Calculated properties

Task: estimate the r2SCAN result for monoclinic (P21/c) ZrO2 with Gd on 12.5% of the cation sites, Ge on 6.25% of the cation sites and compensating vacancies on 3.12% of the O sites (stress-free, one quasi-random Zr26Gd4Ge2O62 cell).
Answer: mean static dielectric constant at fixed strain 19.6, ε_min^S (static, smallest principal value) 17.1, intermediate principal clamped static permittivity ε^S 20.1 and highest principal static relative permittivity at constant strain 21.8

Task: estimate the LDA result for Pca2₁ HfO2 with Ba on 3.12% and Nb on 6.25% of the cation sites (zero stress, one Hf29Nb2BaO64 special quasirandom structure (SQS)).
Answer: mean static dielectric constant at fixed strain 23.0, low-frequency dielectric constant along [100], the long axis, at constant strain 20.8, static dielectric constant along b at fixed strain 25.9 and static dielectric constant along the polar c axis at fixed strain 22.4